Simulation summary

alpha-cristobalite SiO<sub>2</sub> (101) surface, single silanol coverage 4.9 /nm², reaction O-MoCl4* + NH3 → O-MoCl3(NH2)* + HCl (co-reactant's ligand exchange; following O-H* + MoCl5 → O-MoCl4* + HCl; the grafted Mo is bonded to one O of the surface), 1.63 nm² supercell by r2SCAN+rVV10 (remark: this method missed its lab check on barriers) → activation barrier (from the adsorbed state) 1.55 eV, transition-state energy (relative to the separated reactants) 0.03 eV, reverse barrier (from the adsorbed products) 0.21 eV, overall barrier (largest rise from any state to a later one, desorption included) 1.87 eV
bare Mo(110), reaction [C4H9S]* + Mo(PhEt)2 → [C4H9S]Mo(PhEt)* + PhEt (Mo(PhEt)2 = bis(ethylbenzene)molybdenum) at a full inhibitor layer of butanethiol (bound by BuSH → C4H9S* + ½ H2; 5.9 per nm²), less one molecule per cell,, 1.54 nm² cell by rev-vdW-DF2//r2SCAN+rVV10 (remark: not checked against measurements; from a constrained structure, not a true saddle; its electronic state is in doubt) → activation barrier (from the adsorbed state) 5.71 eV
amorphous Si<sub>2</sub>N<sub>2</sub>O with 1.7 × 10¹⁴ NH<sub>2</sub>/cm², 3.4 × 10¹⁴ OH/cm² and 3.4 × 10¹⁴ NH/cm², etch step (*NH)2(*O)Si(OH) + HF(g) → (*NH)2SiF(OH) + *OH (HF breaking the Si-O back bond, with a neighbouring group of the surface as the proton's relay), reacting Si: initial d(Si-O) = 1.62, 1.66 Å, d(Si-N) = 1.70, 1.73 Å, 1.66 Å bond broken, 1.18 nm² supercell by HSE06-D3(BJ)//r2SCAN+rVV10 (remark: r2SCAN+rVV10 missed its lab check on barriers; a higher saddle may lie on the way; its edge-sharing tetrahedra may be unusually reactive; one patch of a glass that a learned potential made; one site of one small amorphous model; the saddle covers only a later part of the step; the surface is metastable, as it has a lower form) → activation barrier (from the adsorbed state) 2.43 eV, transition-state energy (relative to the separated reactants) 1.96 eV
half-OH, half-H terminated Si(100)-(2×1) surface (one of each per dimer, every OH on the same side of the row), etch step (*Si)2(*SiH)Si(OH) + HBr(g) → (*Si)2(*SiH)SiBr + H2O(g) (HBr replacing OH), 1.18 nm² supercell by ωB97M-V//r2SCAN+rVV10 (remark: r2SCAN+rVV10 missed its lab check on barriers; a higher saddle may lie on the way; the saddle covers only a later part of the step) → activation barrier (from the start of the path) 0.46 eV, transition-state energy (relative to the separated reactants) 0.02 eV, overall barrier (largest rise from any state to a later one, desorption included) 0.46 eV
H/Si(001)-(2×1), H-covered everywhere but the reaction site, reaction SiCl3* + H* → SiCl2* + HCl(g) (elimination from an adsorbed fragment; the group's Cl leaves with the other site's H, and its Si atom bonds to that site) at the two atoms of one dimer (Ge-SiCl3 and Ge-H), 2.36 nm² supercell by RPBE//r2SCAN+rVV10 (remark: not checked against measurements) → activation barrier 2.37 eV, reverse barrier (from the adsorbed products) 0.63 eV
bare W(110), reaction [C2H3O2]* + MoCl5 → Cl* + [C2H3O2]MoCl4* at a full inhibitor layer of acetic acid (bound by AcOH → C2H3O2* + ½ H2; 7.4 per nm²), 1.48 nm² cell by rev-vdW-DF2//r2SCAN+rVV10 (remark: not checked against measurements; the adsorbed precursor is ionized, so this holds only at about one per cell) → activation barrier (from the adsorbed state) 2.99 eV
OH-terminated amorphous Al<sub>2</sub>O<sub>3</sub> (7.2 OH nm⁻²), reaction OctPO3H2 → C8H18O3P* + H* (by O-H scission; OctPO3H2 = octylphosphonic acid), surface cell area 2.22 nm² by HSE06-D3(BJ)//r2SCAN+rVV10 (remark: r2SCAN+rVV10 missed its lab check on barriers; includes a surface proton's move; one patch of a glass that a learned potential made; other bonds change too; the slab has a lower form) → activation barrier (from the adsorbed state) 0.71 eV
H-terminated Ge(110) except at the reaction site, reaction SnH3* → SnH* + H2(g) (elimination from an adsorbed fragment; the group's H leaves with one of its own H atoms) at two bonded surface atoms (Ge-SnH3 and Ge-H), 1.36 nm² supercell by r2SCAN+rVV10 (remark: not checked against measurements; a higher saddle may lie on the way; the surface rearranged as it relaxed) → activation barrier 1.46 eV, reverse barrier (from the adsorbed products) 1.06 eV
amorphous Si<sub>3</sub>N<sub>4</sub> with surface densities of 4.3 NH<sub>2</sub> and 4.3 NH per nm², reaction N-H* + Hf(MeCp)2Me(OMe) → N-Hf(MeCp)2(OMe)* + CH4 (Hf(MeCp)2Me(OMe) = methoxo(methyl)bis(methylcyclopentadienyl)hafnium), surface cell area 1.16 nm² by r2SCAN+rVV10 (remark: this method missed its lab check on barriers; its edge-sharing tetrahedra may be unusually reactive; one patch of a glass that a learned potential made; the slab has a lower form) → activation barrier (from the adsorbed state) 1.06 eV, transition-state energy (relative to the separated reactants) 0.02 eV
OH-terminated amorphous HfO<sub>2</sub> (6.7 OH nm⁻²), reaction O-H* + RuCp2 → O-Ru(C5H5)* + CpH (RuCp2 = bis(cyclopentadienyl)ruthenium), surface cell area 1.19 nm² by rev-vdW-DF2//r2SCAN+rVV10 (remark: r2SCAN+rVV10 missed its lab check on barriers; one patch of a glass that a learned potential made) → activation barrier (from the adsorbed state) 2.01 eV, transition-state energy (relative to the separated reactants) 1.12 eV
Ru (0001), bare, reaction CH3O3S* → CH3* + O3S* at a full inhibitor layer of methanesulfonic acid (bound by MeSO3H → CH3SO3* + ½ H2; 5.7 per nm²), surface cell area 1.57 nm² by rev-vdW-DF2//r2SCAN+rVV10 (remark: r2SCAN+rVV10 missed its lab check on layers' densities and losses) → activation barrier 1.31 eV